Relaxed structures from a DFT study of GaAlAs2 (P-4m2) with Be on 12.5% of the Al sites (1.4×10²¹ cm⁻³); ordered alloy, periodic array of neutral dopants, at the undoped r2SCAN lattice

They can include metastable forms, forms that only their symmetry keeps from distorting, and reference structures, such as a clean host or a free molecule. Many lattices were held, and may come from another functional.

A doped cell (Al7BeGa8As16), relaxed in r2SCAN on the undoped crystal's lattice:
{"group": "I-42m", "cell": {"a": 11.354, "c": 11.338}, "sites": [["Al", "2a", 0, 0, 0], ["Al", "4c", 0, 0.5, 0], ["Al", "8i", 0.2474, 0.2474, 0.5017], ["As", "8i", 0.1175, 0.1175, 0.6167], ["As", "8i", 0.1256, 0.1256, 0.1251], ["As", "16j", 0.1252, 0.3744, 0.8746], ["Be", "2b", 0, 0, 0.5], ["Ga", "16j", 0.002, 0.247, 0.7469]]}
